Computed values

* Mo$_2$SeTe$_3$ (Pmn2$_1$, no. 31), sheet, 1-layer: rev-vdW-DF2 cleavage energy 0.37 J/m^2
* In$_2$Te$_5$ (diindium pentatelluride) (Cmc2$_1$, no. 36), sheet, 2 monolayers: PET-MAD-S 1.6+D3(BJ) (machine-learned potential) cleavage energy 0.32 J/m^2
* ZrSnS$_4$ (P2/m, no. 10), sheet, 3 monolayers: PBE+D3(BJ) cleavage energy 0.37 J/m^2
* HfSeTe (P3m1, no. 156), sheet, 3 monolayers: PBE+D3(BJ) cleavage energy 0.48 J/m^2
* Sb$_2$Se$_3$ (antimony triselenide) (Pnma, no. 62), sheet, 2 monolayers: PBE+D3(BJ) cleavage energy 0.55 J/m^2
* Sn$_2$SSe$_3$ (P2$_1$/m, no. 11), sheet, 2 monolayers: PET-OMat-S+D3(BJ) (machine-learned potential) cleavage energy 0.36 J/m^2
* W$_2$Te$_3$S (Cm, no. 8), sheet, 1-layer: r²SCAN+rVV10 cleavage energy 0.32 J/m^2
* InS (indium monosulfide) (P6$_3$/mmc, no. 194), sheet, 3 monolayers: PBE+D3(BJ) cleavage energy 0.30 J/m^2
* VSn$_2$PtS$_8$ (P2, no. 3), sheet, 2 monolayers: PBE+D3(BJ) (remark: doubtful: the cells may differ in a second way, such as a distortion that only some of them made, so their differences needn't come from the stated change) cleavage energy 0.36 J/m^2
* Hf$_2$SSe$_3$ (C2/m, no. 12), sheet, 2 monolayers: PET-OMat-S+D3(BJ) (machine-learned potential) cleavage energy 0.43 J/m^2
* ZrSeTe (P3m1, no. 156), sheet, 3 monolayers: DFT-LDA cleavage energy 0.30 J/m^2
* WReSe$_4$ (Cm, no. 8), sheet, 2 monolayers: PBE+D3(BJ) cleavage energy 0.61 J/m^2
* ZrSSe (P6$_3$mc, no. 186), sheet, 1-layer: PBE+D3(BJ) cleavage energy 0.41 J/m^2
* Bi4SeTe5 (P2/m), sheet, 1 layer: PET-OMat-S+D3(BJ) (machine-learned potential) cleavage energy 0.41 J/m^2
* B4N3P (R-3m), sheet, 1 layer: DFT-LDA cleavage energy 0.18 J/m^2
* Hf2ZrSe6 (C2/m), sheet, 1 layer: PBE+D3(BJ) cleavage energy 0.43 J/m^2
* PtS$_2$ (platinum(IV) sulfide) (P$\bar{3}$m1, no. 164), sheet, 2 monolayers: PET-OMat-S+D3(BJ) (machine-learned potential) cleavage energy 0.63 J/m^2
* SnSSe (P2$_1$/m, no. 11), sheet, 2 monolayers: PBE+D3(BJ) cleavage energy 0.35 J/m^2
* InSbSeTe$_2$ (R3m, no. 160), sheet, 3 monolayers: PET-OMAD-S+D3(BJ) (machine-learned potential) cleavage energy 0.77 J/m^2
* ScNbSe$_4$ (P2/m, no. 10), sheet, 2 monolayers: PBE+D3(BJ) cleavage energy 0.57 J/m^2
* 2H-WTe2 (P63/mmc), sheet, 2 layers: rev-vdW-DF2 cleavage energy 0.36 J/m^2
* Ga$_2$TeSe (P3m1, no. 156), sheet, 2 monolayers: PBE+D3(BJ) cleavage energy 0.32 J/m^2
* WSSe (R3m), sheet, 1 layer: PBE+D3(BJ) cleavage energy 0.58 J/m^2
* Be2PI (R3m), sheet, 3 layers: PET-MAD-S 1.6+D3(BJ) (machine-learned potential) cleavage energy 0.31 J/m^2